Computed values

(101)-oriented alpha-cristobalite SiO$_2$ with 4.9 Q3 Si-OH surface sites per nm², loss peak (mostly the O-H stretch of OH bonded to Hf; the lower in wavenumber of 2 such) in the infrared difference spectrum (after less before, reacting groups only, field normal to the surface, 20 cm-1 line width) of the step O-HfCl(OH)2* + H2O → O-Hf(OH)3* + HCl (earlier: HfCl4 binds at O-H and loses Cl as HCl, then H2O replaces the grafted group's Cl with OH, releasing HCl (twice)), 1.6 nm² cell
functional: r2SCAN+rVV10
remark: such values missed their lab check in r2SCAN+rVV10; the product may have lower forms
band position (harmonic approximation): 3798 cm⁻¹